Simulation summary

tetragonal Mn2TaGe in #123 was studied in PBEsol, where its near-Fermi-level density of states (DOS, window half-width ≈ 0.4 eV) equals 0.813 states/eV per atom, its degree of spin polarisation around EF equals -47.11 %, its G_VRH equals 114.6 GPa, its polycrystalline Young's modulus (Hill) equals 296.2 GPa, its C11 equals 385.6 GPa and its C12 equals 153.3 GPa.